First-principles data

Calculations on monoclinic Ba₄EuPt₃O₁₂ [No. 12] with DFT-r2SCAN yield a m(Eu) of 5.86 μB.